{"formula": "Na₄Al₃Si₃O₁₂", "sg": "#218", "xc": "r²SCAN", "B0 [GPa]": 31}
{"formula": "Mg2Ir2Ga", "sg": "P4/mbm", "xc": "r²SCAN", "B0 [GPa]": 133}
{"formula": "LaScTe₂", "sg": "#160", "xc": "r²SCAN+rVV10", "B0 [GPa]": 63}
{"formula": "Cu₆GeMoS₈", "sg": "#186", "xc": "r²SCAN", "B0 [GPa]": 67}